First-principles data

Within r2SCAN, the (Li_Ga + In_Ga) complex in wurtzite gallium nitride in P63mc (charge -2, Cs symmetry, local vibrational mode: the 4th highest of 9, in a phonon gap) is found to have a mode kinetic energy fraction on the defect Li of 0.50, a fraction of the mode's kinetic energy on one N atom 2.03 Å from the defect Li atom of 0.18, a fraction of the mode's kinetic energy on one N atom 2.02 Å from the defect Li atom of 0.10, a fractional contribution to the mode kinetic energy from a N atom in the neighbourhood of the defect of 0.07 and an angle of the mode eigenvector to the crystallographic c axis at the defect's lithium atom of 27 °.